crystal  space group  case  functional  remark  result
4-monolayer-thick MoSe2 film stacked AbA/BcB/AbA/BcB from bottom to top  -  sites lettered from the bottom, anions in capitals  DFT-LDA  not checked against measurements  V_2 − V_1 (mean electrostatic potential at each layer's atoms, layers numbered from the bottom) -49.7 mV; V_3 − V_2 (mean electrostatic potential at each layer's atoms, layers numbered from the bottom) 61.7 mV; V_4 − V_3 (mean electrostatic potential at each layer's atoms, layers numbered from the bottom) -78.3 mV
CHCCCH2CHC* + O* -> CHCCCHCHC* + OH* on Rh (211)  -  -  harmonic transition-state theory on RPBE//rev-vdW-DF2  -  log10 of the forward rate constant in s⁻¹ at 200 °C, per site at unit coverages 0.6; log10 of the forward rate constant in s⁻¹ at 300 °C, per site at unit coverages 2.7; log10 of the forward rate constant in s⁻¹ at 400 °C, per site at unit coverages 4.3; log10 k_b (s⁻¹ per site, unit coverages) at 300 °C 1.1
Pb (single atom) / free-standing pristine 1L 1H-MoS2  -  at the transition state for passing through  r²SCAN+rVV10  -  sheet deformation energy 8.50 eV
gas-phase reaction V(OH)4 → V(OH)3 + OH  -  -  ωB97M(2)//PBE0-D3(BJ)  not checked against measurements  DH_298 (bond dissociation enthalpy) 393.9 kJ mol⁻¹
gaseous MnCp  -  name: (cyclopentadienyl)manganese  binary-encounter-Bethe (BEB) theory on Hartree-Fock orbitals with an ωB97M-V threshold  not checked against measurements; Hartree-Fock's electronic state may differ from DFT's  total electron-impact ionization cross section at 8 eV 0.348 Å²; total electron-impact ionization cross section at 10 eV 1.37 Å²; total electron-impact ionization cross section at 12 eV 2.53 Å²; total electron-impact ionization cross section at 15 eV 3.97 Å²; total electron-impact ionization cross section at 20 eV 6.74 Å²; total electron-impact ionization cross section at 30 eV 10.7 Å²
tBuOH adsorbed on α-quartz SiO2(0001) with 9.7 geminal silanols per nm²  -  coverage 0.70 per nm², intact  rev-vdW-DF2//r²SCAN+rVV10  the same calculation in r2SCAN+rVV10 missed its lab check  ΔE_ads (negative means binding) -0.72 eV
the reaction Mo(Cp)* + O* → Mo* + cyclo[CH(O)CHCHCHCH]* on Mo(110)  -  -  harmonic transition-state theory on rev-vdW-DF2  this method missed its lab check on barriers; the saddle has no imaginary mode on a rigid slab; the saddle is only one stage's, and another may be higher; a lower path, on which other bonds change too, may exist; the barrier may be far too high, as the path may not begin at the reactant's lowest pose; DFT didn't follow the whole path  log10 of the forward rate constant in s⁻¹ at 200 °C, per site at unit coverages -12.5; log10 of the forward rate constant in s⁻¹ at 300 °C, per site at unit coverages -8.2; log10 of the forward rate constant in s⁻¹ at 400 °C, per site at unit coverages -5.2; log10 k_b (s⁻¹ per site, unit coverages) at 300 °C 6.8
p(2×2) asymmetric-dimer phase of bare Si(100)  -  band of the antisymmetric deformation of CH3 bonded to Si (6 modes per cell) at the reacting site after the step SiMe3Cl → SiMe3* + Cl*, 1.2 nm² cell  rev-vdW-DF2  the product may have lower forms  intensity-weighted ⟨ν̃_harm⟩ 1397 1/cm
low-density a-InGaZnO4 (ρ = 5.24 g/cm³)  -  O atom (bonded to 2 In and 2 Zn; 3.43 Å from the defect) at interstitial H (charge +1; as a hydroxyl; nearest metals Zn at 2.6 Å, In at 2.6 Å, In at 2.7 Å, Zn at 2.9 Å and Zn at 3.1 Å)  LAK on r²SCAN geometries  such values missed their lab check; a learned potential made the glass  ¹⁷O C_Q 1.91 MHz
the reaction chain-C6* → CCCC* + C2* on Al-terminated γ-TiAl(110)  -  chain-C6: a chain of bare carbon atoms  rev-vdW-DF2  not checked against measurements  ΔE_rxn (species adsorbed separately) 0.57 eV
Si0.5Ge0.5(100)-(2×1):Cl (1 Cl per dimer atom)  -  reaction Cl* + SiH3Me → H* + SiH2MeCl (SiH3Me = methylsilane), 1.22 nm² cell  r²SCAN+rVV10  not checked against measurements; one random arrangement of the alloy  final-state energy with products adsorbed, relative to reactants at infinite separation -0.39 eV; overall energy change of reaction from isolated reactants to isolated products -0.35 eV; product desorption energy 0.04 eV
Al3Zr  Pm-3m  0.2 at.% excess Zr  RPBE + dilute-defect thermodynamics  the same calculation in r2SCAN missed its lab check on diffusion in compounds  effective diffusion activation energy at 300 °C, Al-site vacancy mechanism, E_f + E_m 1.23 eV; effective diffusion activation energy at 300 °C, Zr-site vacancy mechanism, E_f + E_m 4.33 eV; Arrhenius activation energy of Al antisite-vacancy pair diffusion at 300 °C, including defect formation and migration 6.59 eV; Arrhenius activation energy of Zr antisite-vacancy pair diffusion at 300 °C, including defect formation and migration 1.32 eV; apparent activation energy for interstitial-mediated diffusion at 300 °C, Al interstitial, formation plus migration 3.49 eV; apparent activation energy for interstitial-mediated diffusion at 300 °C, Zr interstitial, formation plus migration 4.42 eV
SiH2(NEt2)2 adsorbed on bare Co(0001)  -  coverage 0.68 per nm², intact  r²SCAN+rVV10  at best metastable, as a reacted form is lower in r2SCAN+rVV10  surface preparation energy (distortion to the adsorption geometry) 0.18 eV; adsorbate deformation energy 1.76 eV; interaction energy of the strained adsorbate and surface in the distortion/interaction analysis -4.98 eV; nonlocal dispersion contribution to the adsorption energy -0.98 eV
brookite-phase TiO2 with 5 of the Ti sites in 8 formula units occupied by Ge  -  one quasi-random cell, stress-free, space group P1  r²SCAN+rVV10  not checked against measurements; the brookite cell's phonons weren't tested  smallest unit cell dimension 5.060 Å; length of the second-longest cell vector 5.328 Å; largest lattice constant 8.935 Å; formula-unit volume 30.11 Å3; maximum displacement d_max from ideal sites 0.10 Å
amorphous Al2O3 with 7.2×10¹⁴ OH/cm²  -  trichloro(propyl)silane adsorbed, 1.11 nm² cell  ωB97M-V//r²SCAN+rVV10  not checked against measurements; includes a surface proton's move; one patch of a glass that a learned potential made; the slab has a lower form  non-dissociative adsorption energy (negative if bound) -1.09 eV
LaF3 (0001) surface  -  reaction La(Me2amd)* + F* + H(Me2amd)(g) → La(Me2amd)2* + HF(g) (Me2amd = N,N'-dimethylacetamidinate) at a top La atom (originally bonded to 9 F), 1.33 nm² cell  ωB97M-V//r²SCAN+rVV10  not checked against measurements; a state may be metastable  ΔE_rxn for the ligand-uptake step 0.76 eV
F on O's site in amorphous In-Ga-Zn oxide (In:Ga:Zn = 5:1:3)  -  charge +1, as a fluoride ion, with F bonded to In at 2.13 Å, Zn at 2.16 Å, Zn at 2.36 Å  r2SCAN meta-GGA  a learned potential made the glass  maximum harmonic wavenumber ν̃_max of the defect atoms, host held fixed 369 1/cm; AIM charge q(F) of that atom -0.79 e
Ge  Fd-3m  Al on Ge's site at the extrinsic stacking fault on (111), charge 0, with its carrier, as in a heavily doped crystal, relative to its site in the bulk  PBEsol on rescaled r²SCAN geometries (VASP)  not checked against measurements  E_seg (cubic stacking, 1.2 Å from the fault midplane) -0.022 eV; site energy ΔE in a hexagonal (ABA) stacking environment, 2.0 Å from the central plane of the planar defect -0.016 eV
amorphous HfO2 with 6.7 OH per nm²  -  reaction MoO2Cl2 → MoO2Cl* + Cl* at a full inhibitor layer of aniline (bound by aniline + OH* → C6H6N* + H2O; 4.2 per nm²), 1.19 nm² cell, gas at 10 Pa  transition-state theory on HSE06-D3(BJ)//r²SCAN+rVV10  not checked against measurements; an unconfirmed saddle; one patch of a glass that a learned potential made; with estimated vibrations  log10 of the rate constant from the adsorbed state in s⁻¹ at 400 °C 2.0
bare TiN(100)  -  bis(cyclopentadienyl)dihydridomolybdenum adsorbed on a full inhibitor layer of acetylacetone (enol) (bound by Hacac → C5H7O2* + ½ H2; 3.4 per nm²), less one molecule per cell,, 1.78 nm² cell, gas at 10 Pa  transition-state theory on optB88-vdW//r²SCAN+rVV10  not checked against measurements; with estimated vibrations  common logarithm of the fraction of sites occupied by the intact molecule at equilibrium at 250 °C, disregarding reactions -7.7
beta-Si3N4  -  Ta in an interstitial position, charge -2, spin 1/2, about C1 symmetry, nucleus: Si with 4 N at 1.78 to 1.83 Å, 2.58 Å from the atom with the most spin  r²SCAN on HSE06 geometries  a lower, rearranged state exists; the isotropic part lacks core polarization  A_iso(²⁹Si) 3.41 MHz; ²⁹Si anisotropic HFCC A_aniso (A∥ = A_iso + 2A_aniso) -1.44 MHz
amorphous In-Ga-Zn oxide (In:Ga:Zn = 1:1:4)  -  In atom (neighbours O at 2.15, 2.16, 2.18, 2.23, 2.24 and 2.38 Å; nearest metal Ga at 3.04 Å; 5.19 Å from the defect) at an O vacancy (charge +1; the missing O was bonded to 1 In, 1 Ga and 1 Zn; nearest metals In at 1.9 Å, Zn at 2.2 Å, Ga at 2.8 Å, Zn at 3.1 Å and Zn at 3.3 Å)  HSE06 on r²SCAN geometries  not checked against measurements; a learned potential made the glass; it may ionize in a larger cell; this method's Ga and In couplings were 30 to 70% too small in two measured radicals; the isotropic part lacks core polarization; this form is never the stable one in HSE06  A_iso(¹¹⁵In) 137 MHz; ¹¹⁵In hyperfine interaction along the principal axis of weakest coupling 135 MHz; intermediate-magnitude principal value of the ¹¹⁵In hyperfine tensor 135 MHz; largest-magnitude eigenvalue of the In-115 hyperfine matrix 139 MHz
clean (110) surface of RuAl  -  C atom (in C4H10AlO; bonded to H, O and 2 C) of reacted AlMe2(OiPr) (split into C4H10AlO (on Al and Ru) and CH3 (on Ru)), coverage 1.00 per nm²  r²SCAN+rVV10  other products may be lower  d(C–H) 1.10 Å; d(C–O) 1.43 Å; length of the C–C bond 1.52 Å; height relative to the topmost heavy atom of the surface before adsorption 3.1 Å
CHCCHCHC* → CCHCHC* + CH* on Al-terminated θ-CuAl2(001)  -  -  rev-vdW-DF2  not checked against measurements  ΔE_rxn (species adsorbed separately) 0.43 eV
Pb3Sr2  P4/mbm, No. 127  r2SCAN structure  LAK  -  average carrier speed at the Fermi level 6.76 ×10⁵ m/s
β-Ga2O3  -  Cu atom occupying a Ga lattice site, charge +1, spin 3/2, on the Ga site with 6 O at a mean 2.00 Å, about Cs symmetry, nucleus: Cu with 6 O at 1.94 to 2.03 Å, part of the defect and with the most spin  PBEsol on HSE06 geometries  not a gapped ground state in this method  Voronoi atomic spin population ρ 0.939 electrons
gaseous ScCl2(SMe)⁻  -  doublet, anion of: dichloro(methanethiolato)scandium  ωB97X-D3(BJ)  -  shortest distance from the central scandium atom to a ligand chlorine atom 2.397 Å; longest centre–ligand distance r_max(Sc–Cl) 2.409 Å; r(Sc-S) 2.475 Å; bond angle ∠(Cl–Sc–Cl) 122 degrees; θ(Cl–Sc–S) 119 degrees
perovskite SrTiO3 with 4 Sr replaced by Ca in a supercell of 8 formula units  -  one quasi-random cell, (110) film clamped to the lattice of SrRuO3, space group P1  DFT (PBEsol)  not checked against measurements; functionals give different space groups; for one orientation of the dopants  mean in-plane stress (positive for tension) 3.6 GPa; misfit strain u_m (biaxial, u_m > 0 for tension) 0.96 %
wurtzite ZnO  P6_3mc, No. 186  F atom occupying an O lattice site complexed with a Zn monovacancy, charge -1, atom: Zn with 3 O at 1.93 to 1.95 Å and 1 F at 2.04 Å, 2.0 Å from the defect  HSE06 ΔSCF on r²SCAN geometries  such values missed their lab check, which had only other elements  ΔBE(Zn 2p) vs. defect-free bulk 0.20 eV
SiF3I adsorbed on the TiSi2 (131) facet terminated by silicon and titanium (C54 structure, a axis shortest, c axis longest)  -  -  optB88-vdW//rev-vdW-DF2  the same calculation in rev-vdW-DF2 missed its lab check on binding energies  harmonic free energy of adsorption at 10 Pa and 200 °C 0.27 eV; harmonic free energy of adsorption at 10 Pa and 300 °C 0.52 eV; harmonic free energy of adsorption at 10 Pa and 400 °C 0.76 eV
Ru at the Σ13 (510) symmetric tilt grain boundary about [001] in fcc Cu  -  one solute atom per 0.98 nm²  r2SCAN meta-GGA  not checked against measurements  E(solute at its most stable site on either fracture surface) − E(solute on a substitutional site in bulk Cu) -0.04 eV
rutile TiO2 with 1 Ti replaced by Sn in a supercell of 8 formula units  -  (110) film clamped to the lattice of MoO2, space group Cm  r²SCAN+rVV10  not checked against measurements  total-energy difference (strained minus stress-free cell) 215.0 meV per formula unit; mean in-plane stress (positive for tension) -12.1 GPa; strain applied to the film plane via the basal-plane lattice parameter (tension positive) 5.17 %; in-plane epitaxial strain applied through c (positive for tension) -6.78 %